First-principles data

crystal  space group  system  measured  method  remark  result
AlBN2  R3m  Ga substituting for Al, 1 in 7  -  HSE06@PBE  -  calculated widest gap near the Fermi level 4.514 eV; calculated gap between filled and empty levels 4.514 eV
Na2ZrSe3  P-1  -  -  MACE-MPA-0 (machine-learned potential)  -  formation energy -1.26 eV per atom
Pb2SSe  R3m  (11-20) slab, 8.4 Å film  -  TPSS  -  electron affinity 3.32 eV
SrAlSnH  P3m1  (11-20) slab, 4.5 Å film  -  DFT (r2SCAN)  -  electron affinity 3.33 eV
MoAl2  P4/mmm  neutral Al_Mo, 36-atom cell, Al-rich  -  DFT (r2SCAN)  -  formation energy -0.56 eV
Ga2CO  P3m1  (11-20) surface, 9.9 Å film  -  DFT (PBEsol)  -  surface energy 1.18 J/m²
TiNb  I41/amd  (110) slab, 6.8 Å film  -  DFT (PBE)  doubtful: it includes the strain energy of another functional's geometry  surface energy 2.00 J/m²
Ge5Si  P63mc  neutral Ge_Si, 48-atom cell, Ge-rich  -  MACE-MPA-0 (machine-learned potential)  -  formation energy -0.03 eV
InCu3O2  P2  (100) slab, 4.6 Å film  -  DFT (PBEsol)  doubtful: it includes the strain energy of another functional's geometry  surface energy 0.59 J/m²
In3Ga2P3As2  Cm  neutral Vac_In (next to 4 P), 30-atom cell, from the pure elements  -  DFT (PBE)  -  formation energy 3.78 eV
BiSbSTe2  -  As_Te (next to 3 Sb) in a sheet, 25% As  -  DFT (PBEsol)  -  height between the outermost atoms 7.086 Å; mean distance from the doped site to its 3 nearest neighbours 2.721 Å; change in area per atom -4.291 %
marcasite-type osmium diantimonide  -  (100) slab, 11.9 Å film  bulk OsSb2 (Pnnm): band gap 0.2 eV  hybrid DFT (HSE06)  -  calculated band gap 0.00 eV